Calculated properties

Task: estimate the r2SCANh result for orthorhombic calcium tellurate (space group Pbcn, #60).
Answer: calculated min. direct gap 4.25 eV, calculated E_g (with SOC) 4.25 eV, density 4.67 g/cm³ and formation energy with respect to competing phases -48 meV/atom